Computed values

[r2SCAN] Mg4Ir2SnSi [P-6m2, #187] (remark: metallic, and in good metals electrons carry most of the heat): B/G = 1.93, longitudinal sound velocity = 5.06 km/s, transverse sound velocity = 2.80 km/s, average sound velocity = 3.12 km/s, Debye temperature = 355 K, minimum lattice thermal conductivity κ_min = 0.86 W/(m K)
[r2SCAN] BaLu2O4 [Pnma, #62]: B/G = 1.91, longitudinal sound velocity = 5.10 km/s, transverse sound velocity = 2.84 km/s, average sound velocity = 3.16 km/s, Debye temperature = 383 K, minimum lattice thermal conductivity κ_min = 0.99 W/(m K)